Simulation summary

Task: estimate the r²SCAN result for a monoclinic ZrTiSi2(100) slab (No. 11) (10.3 Å thick layer).
Answer: N(E) within ~0.2 eV of EF 0.520 states/eV per atom